Simulation summary

With r2SCAN+rVV10, we obtain for an orthorhombic (Pca2_1) Hf₀.₅Zr₀.₅O₂(001) ferroelectric capacitor with Mo(110) electrodes at zero bias (8 cation planes thick, ordered alloy, bcc Mo strained to fit the film, abrupt single-domain model, polarization counted from cubic fluorite, with Ta in place of all the outermost cations and 1/2 O added for each outermost cation at its top interface) (remark: not checked against measurements; such voltages were far off in lab checks, mostly with the wrong sign) a built-in bias Vbi (TE minus BE electron barrier, D = 0) of 0.23 V.
With TASK on r2SCAN+rVV10 geometries, we obtain for a shorted capacitor of wurtzite AlN (0001) between Pt(111) electrodes (8 cation planes thick, fcc Pt strained to fit the film, abrupt single-domain model, with 1/3 H added for each outermost cation at its top interface) (remark: not checked against measurements; an electrode reconstructed; such voltages were far off in lab checks, mostly with the wrong sign) a built-in bias Vbi (TE minus BE electron barrier, D = 0) of -0.14 V.
With TASK on r2SCAN+rVV10 geometries, we obtain for an orthorhombic (Pca2_1) HfO₂(001) ferroelectric capacitor with Mo(110) electrodes at zero bias (8 cation planes thick, bcc Mo strained to fit the film, abrupt single-domain model, polarization counted from cubic fluorite, with 1 O added for each outermost cation at its top interface) (remark: not checked against measurements; such voltages were far off in lab checks, mostly with the wrong sign) a built-in bias Vbi (TE minus BE electron barrier, D = 0) of 0.08 V.
With RPBE on r2SCAN+rVV10 geometries, we obtain for a shorted capacitor of polar (Pca21) ZrO2 (001) between W(110) electrodes (8 cation planes thick, bcc W strained to fit the film, abrupt single-domain model, polarization counted from cubic fluorite, with 1/2 N added for each outermost cation at its top interface) (remark: not checked against measurements; such voltages were far off in lab checks, mostly with the wrong sign) a built-in bias Vbi (TE minus BE electron barrier, D = 0) of -0.21 V.
Calculations on (001)-oriented polar orthorhombic Hf₀.₅Zr₀.₅O₂ (space group Pca2_1) between short-circuited titanium-terminated TiN(111) electrodes (8 cation planes thick, ordered alloy, rock-salt TiN strained to fit the film, abrupt single-domain model, polarization counted from cubic fluorite, with 1/2 O added and 1/2 H added for each outermost cation at its top interface) with r2SCAN+rVV10 (remark: not checked against measurements; such voltages were far off in lab checks, mostly with the wrong sign) yield a built-in bias Vbi (TE minus BE electron barrier, D = 0) of 0.25 V.
Calculations on a (001)-oriented ferroelectric PbTiO₃ film (P4mm) sandwiched between short-circuited cobalt-terminated CoAl(001) electrodes (N = 16 cation planes, terminations TiO₂ (bottom) and PbO (top), CoAl electrodes, CsCl structure, in-plane lattice set by the film, sharp interfaces, single domain) with LDA on r2SCAN+rVV10 geometries (remark: not checked against measurements; carriers spilled into the film in r2SCAN+rVV10, so barriers and fields reflect a pinned band edge, not the interface; sensitive to spin; such voltages were far off in lab checks, mostly with the wrong sign) yield a built-in bias Vbi (TE minus BE electron barrier, D = 0) of -0.01 V.
Calculations on an orthorhombic (Pca2_1) Hf₀.₅Zr₀.₅O₂(111) ferroelectric capacitor with Ru(0001) electrodes at zero bias (6 cation planes thick, ordered alloy, hcp Ru strained to fit the film, abrupt single-domain model, polarization counted from cubic fluorite, with W in place of the metal of the electrode's first plane at its top interface) with r2SCAN+rVV10 (remark: not checked against measurements; such voltages were far off in lab checks, mostly with the wrong sign) yield a built-in bias Vbi (TE minus BE electron barrier, D = 0) of -0.50 V.
Calculations on a shorted capacitor of polar (Pca21) HfO2 (111) between Ru(0001) electrodes (6 cation planes thick, hcp Ru strained to fit the film, abrupt single-domain model, polarization counted from cubic fluorite, with 1 O added for each outermost cation at its top interface) with PBEsol on r2SCAN+rVV10 geometries (remark: not checked against measurements; such voltages were far off in lab checks, mostly with the wrong sign) yield a built-in bias Vbi (TE minus BE electron barrier, D = 0) of 0.62 V.
With RPBE on r2SCAN+rVV10 geometries, we obtain for an orthorhombic (Pca2_1) ZrO₂(111) ferroelectric capacitor with Ru(0001) electrodes at zero bias (6 cation planes thick, hcp Ru strained to fit the film, abrupt single-domain model, polarization counted from cubic fluorite, with 1/2 O removed for each outermost cation at its top interface) (remark: not checked against measurements; such voltages were far off in lab checks, mostly with the wrong sign) a built-in bias Vbi (TE minus BE electron barrier, D = 0) of -0.22 V.
Calculations on a short-circuited metal-insulator-metal stack (metal: Mo(110), insulator: wurtzite Al₀.₆₇Sc₀.₃₃N(0001)) (8 cation planes thick, ordered alloy with zigzag chains of the rarer cation, bcc Mo strained to fit the film, abrupt single-domain model, with Pt in place of the metal of the electrode's first plane at its top interface) with r2SCAN+rVV10 (remark: not checked against measurements; an electrode reconstructed; such voltages were far off in lab checks, mostly with the wrong sign) yield a built-in bias Vbi (TE minus BE electron barrier, D = 0) of 0.56 V.
Calculations on the short-circuited Ru/wz-AlN/Ru heterostructure with all layers (0001)-oriented (8 cation planes thick, hcp Ru strained to fit the film, abrupt single-domain model, with 1/3 N added for each outermost cation at its top interface) with RPBE on r2SCAN+rVV10 geometries (remark: not checked against measurements; such voltages were far off in lab checks, mostly with the wrong sign) yield a built-in bias Vbi (TE minus BE electron barrier, D = 0) of -0.37 V.
With r2SCAN+rVV10, we obtain for a polar orthorhombic Hf₀.₅Zr₀.₅O₂(111) thin film (space group Pca2_1) with rhodium (111) top and bottom electrodes shorted together (6 cation planes thick, ordered alloy, fcc Rh strained to fit the film, abrupt single-domain model, polarization counted from cubic fluorite, with 1/2 O added for each outermost cation at its top interface) (remark: not checked against measurements; such voltages were far off in lab checks, mostly with the wrong sign) a built-in bias Vbi (TE minus BE electron barrier, D = 0) of 0.51 V.
With PBEsol on r2SCAN+rVV10 geometries, we obtain for a shorted capacitor of polar (Pca21) Hf0.5Zr0.5O2 (001) on Ti-ended TiN(111) and under Mo(110) (8 cation planes thick, ordered alloy, rock-salt TiN and bcc Mo strained to fit the film, abrupt single-domain model, polarization counted from cubic fluorite) (remark: not checked against measurements; such voltages were far off in lab checks, mostly with the wrong sign) a built-in bias Vbi (TE minus BE electron barrier, D = 0) of 0.79 V.